Calculated properties

With RPA+rSE@PBEsol//r2SCAN+rVV10, we obtain for H2O on the α-cristobalite SiO2(101) facet with 4.9 Cl atoms per nm² (not dissociated, surface concentration 0.61E14 cm-2) (remark: not checked against measurements) an adsorbate binding energy E_b (more negative = stronger binding) of -0.26 eV.
With optB88-vdW//rev-vdW-DF2, we obtain for the CH2NH adsorbate on Ru(10-15) (remark: the same calculation in rev-vdW-DF2 missed its lab check) an adsorption energy ΔE_ads (exothermic negative) of -2.29 eV and a formation energy (gas-phase references: CH4, NH3, H2) of 0.06 eV.
With RPBE-D3//r2SCAN+rVV10, we obtain for AlCl3 adsorbed on amorphous Al2O3 with 7.2 OH per nm² (coverage 0.90 per nm², intact) (remark: not checked against measurements; one small patch, and a learned potential made the glass; counts from the monomer, though the vapour can be largely dimers; the surface is metastable, as it has a lower form; a bond of the surface opens) an adsorbate binding energy E_b (more negative = stronger binding) of -2.32 eV.
Calculations on InMe3 adsorbed on Si(100)-(2×1), with one NH2 and one H on each dimer, and every NH2 on the same side of the row (not dissociated, surface concentration 0.85E14 cm-2) with rev-vdW-DF2//r2SCAN+rVV10 (remark: not checked against measurements) yield an adsorbate binding energy E_b (more negative = stronger binding) of -0.82 eV.
Calculations on N(ads) on amorphous HfO2, OH coverage 6.7 groups/nm² (adsorbate surface density 0.84 × 10¹⁸ m⁻²) with r2SCAN+rVV10 (remark: not checked against measurements; one small patch, and a learned potential made the glass; a bond of the surface opens) yield an adsorbate binding energy E_b (more negative = stronger binding) of -1.67 eV and an adsorption energy using one-half the total energy of free N2 as the zero of 3.12 eV.